Simulation summary

We ran RPBE//r2SCAN+rVV10 on an inhibitor layer of octylphosphonic acid (bound by OctPO3H2 → PC8H18O3* + ½ H2) on TiN (100), bare (surface cell area 1.78 nm²) (remark: r2SCAN+rVV10 missed its lab check on layers' densities and losses; its electronic state is in doubt) and found that its reaction energy per added molecule (from 0 to 0.6 per nm²) is -0.97 eV. When an inhibitor layer of 1-octanethiol (bound by OctSH + OH* → C8H17S* + H2O) on amorphous HfO2 with 6.7×10¹⁴ OH/cm² (surface cell area 1.19 nm²) is calculated with optB88-vdW//r2SCAN+rVV10 (remark: r2SCAN+rVV10 missed its lab check on layers' densities and losses; one patch of a glass that a learned potential made), the reaction energy per added molecule (from 0 to 0.8 per nm²) is -0.72 eV.